A Ga atom (bonded to 4 O at 1.81 to 1.87 Å) (the 3rd highest in coupling of 3 such) in amorphous gallium-zinc oxide (5:1 Ga:Zn) (defect-free, quenched sample 5) was studied in LAK on r2SCAN geometries (remark: such values missed their lab check; a learned potential made the glass), where its NQCC C_Q for Ga-71 equals -15.5 MHz.
A Ga atom (bonded to 4 O at 1.80 to 1.90 Å) in amorphous phase of In-Ga-Zn-O with 2:1:1 cation stoichiometry (defect-free, quenched sample 8) was studied in r2SCAN with semicore states (remark: such values missed their lab check; a learned potential made the glass), where its NQCC C_Q for Ga-71 equals 24.7 MHz.
A Ga atom (bonded to 4 O; 3.96 Å from the defect) at interstitial H (charge +1; as a hydroxyl; nearest metals Ga at 2.4 Å, In at 2.6 Å, In at 2.7 Å, In at 3.0 Å and Ga at 3.1 Å) in amorphous In-Ga oxide (In:Ga = 1:2) was studied in LAK on r2SCAN geometries (remark: such values missed their lab check; a learned potential made the glass), where its NQCC C_Q for Ga-71 equals 10.8 MHz.
A Ga atom (bonded to 5 O; 1.85 Å from the defect) at an O vacancy (charge 0; the missing O was bonded to 2 In and 2 Ga; nearest metals In at 1.8 Å, Ga at 1.8 Å, In at 2.1 Å, Ga at 2.3 Å and Ga at 3.7 Å) in amorphous In-Ga oxide (In:Ga = 2:1) was studied in r²SCAN (remark: such values missed their lab check; a learned potential made the glass), where its NQCC C_Q for Ga-71 equals 13.2 MHz and its ηQ equals 0.84.